We ran DFT-PBEsol on ordered Cd0.2Hg0.8Se (space group I-4m2) and found that its formation energy is -0.27 eV per atom.
When TiNbGe2Si2 (space group C2) is calculated with PET-OMAD-S (machine-learned potential), the volume is 14.9 Å³ per atom.
We ran DFT-PBE on YLuF6 (space group P2/m) and found that its direction-averaged hole mass mh (harmonic mean) is 2.027 mₑ.
When AlCu (space group P4/mmm) (+2% biaxial strain in the (110) plane) is calculated with PET-OMAD-S (machine-learned potential) (remark: doubtful: it relaxed to a cell whose proportions differ from the given one's by over 8%; without LO-TO splitting), the highest Γ-point phonon frequency is 244 1/cm.
We ran EAM (force field) on TiCo2Al (space group P4/mmm) (+2% biaxial strain in the (110) plane) and found that its E(ε) − E(0) is -1.852 meV per atom and its mean biaxial stress (tension positive) is -0.594 GPa.
We ran DFT (LDA) on VMoGe4 (space group Pmc21) and found that its formation energy is -0.20 eV per atom.
We ran PBE+U on EuGe2P2 (space group P42mc) and found that its highest spin magnetic moment among all atomic sites is 6.740 μB.
When ordered InP0.75Sb0.25 (space group P3m1) is calculated with PET-OMat-S (machine-learned potential), the formation energy is -0.16 eV per atom.
When LaSi2 (space group I4/mmm) is calculated with DFT-PBE (remark: doubtful: it includes the strain energy of another functional's geometry), the formation energy is -0.23 eV per atom. Experiment gives LaSi2 (I41/amd) a formation enthalpy of -44.4 kcal/mol (298 K).
We ran EAM (force field) on CoPtFe (space group P3m1) and found that its lowest zone-centre optic mode frequency (negative when imaginary) is 75.55 1/cm.
We ran DFT-PBE on ZnInAlO4 (space group Imma) and found that its direction-averaged hole mass mh (harmonic mean) is 1.575 mₑ.
We ran DFT-PBEsol on κ-Fe3AlC (space group Pm-3m) (-2.25% biaxial strain in the (110) plane, other dimensions held) (remark: doubtful) and found that its E(ε) − E(0) is 13.78 meV per atom.